Computed values

Compound & System & Theory & Remark & Desorption energy of the gas-phase product [eV] \\
\hline
NH$_2$-terminated α-cristobalite SiO$_2$(101) at 4.9 NH$_2$ nm⁻² & etch step (*O)SiF3 + HCl(g) → *OH + SiClF3(g) (HCl breaking the last Si-O back bond; once the site has reacted with 2 HF), in-plane cell area of 1.63 nm² & HSE06-D3(BJ)//r2SCAN+rVV10 & not checked against measurements; a better way to the gas may need less; the surface is metastable, as it has a lower form & 0.46 \\